Calculated properties

With r2SCAN, we obtain for a Ga atom (bonded to 5 O; 2.53 Å from the defect) at interstitial H (charge -1; as a hydroxyl; nearest metals Ga at 2.5 Å, Ga at 2.5 Å, Ga at 2.8 Å, Ga at 2.9 Å and Ga at 3.1 Å) in glassy Ga2O3 (remark: such values missed their lab check; a learned potential made the glass; metals trap two of the electrons) a nuclear quadrupole coupling constant C_Q of ⁷¹Ga of -22.2 MHz and an asymmetry parameter η of the electric field gradient tensor of 0.63.
Calculations on a Ga atom (neighbours O at 1.81, 1.87 and 1.87 Å; H at 1.59 Å; nearest metal Zn at 2.93 Å; 1.59 Å from the defect) at an O vacancy holding one H (charge -1; as H on metal; the missing O was bonded to 2 Ga and 1 Zn; nearest metals Ga at 1.8 Å, Ga at 1.8 Å, Zn at 2.4 Å, Zn at 3.0 Å and Zn at 3.3 Å) in amorphous Ga-Zn oxide (Ga:Zn = 1:1) with HSE06 on r2SCAN geometries (remark: such values missed their lab check; a learned potential made the glass; metals trap two of the electrons) yield a nuclear quadrupole coupling constant C_Q of ⁷¹Ga of -16.6 MHz and an asymmetry parameter η of the electric field gradient tensor of 0.36.